| Crystal | Space group | System | Functional | Remark | Result |
|---|---|---|---|---|---|
| Al2 Mg3 Pd4 | P-3m1 | on the lattice of Mg3Pd4Hg2 | revTPSS | doubtful | density of electronic states g(E) within roughly 0.2 eV on either side of the Fermi level 0.381 states/eV per atom |
| Ge1 Rh1 Sc1 | P-62m | -0.8% uniaxial strain along [11-20] | r2SCAN | - | density of electronic states g(E) within roughly 0.2 eV on either side of the Fermi level 0.350 states/eV per atom; energy difference ΔE with respect to the unstrained lattice 0.601 meV per atom; uniaxial tensile stress (negative in compression) -1.615 GPa |
| WTiSi2 | Pmn21 | -1.2% biaxial strain in the (010) plane | LDA | - | density of electronic states g(E) within roughly 0.2 eV on either side of the Fermi level 0.531 states/eV per atom; energy difference ΔE with respect to the unstrained lattice 4.425 meV per atom; average in-plane stress (σ_xx + σ_yy)/2 (tensile > 0) -4.137 GPa |
| Cd2 Hg1 Te3 | I4/mmm | - | r2SCAN+rVV10 | - | density of electronic states g(E) within roughly 0.2 eV on either side of the Fermi level 0.446 states/eV per atom |
| Ni1 Ti1 Zn5 | P4/mmm | +2.4% biaxial strain in the (001) plane, other dimensions held | MS1 | - | density of electronic states g(E) within roughly 0.2 eV on either side of the Fermi level 0.439 states/eV per atom |
| L12 TiCo3 | Pm-3m | +0.75% uniaxial strain along [111] | PBEsol+SOC | - | density of electronic states g(E) within roughly 0.2 eV on either side of the Fermi level 1.342 states/eV per atom; largest on-site spin moment 0.960 μB; highest atom-resolved orbital moment m_L in absolute value 0.049 μB |
| Co4 Cr1 | I4/m | - | rMS-RPBEl | doubtful | density of electronic states g(E) within roughly 0.2 eV on either side of the Fermi level 0.848 states/eV per atom; spin polarization near the Fermi level -59.71 %; largest on-site spin moment 1.550 μB |
| Al1 Bi1 Ga1 P1 | Pmn2_1 | - | rev-vdW-DF2 | - | density of electronic states g(E) within roughly 0.2 eV on either side of the Fermi level 0.071 states/eV per atom |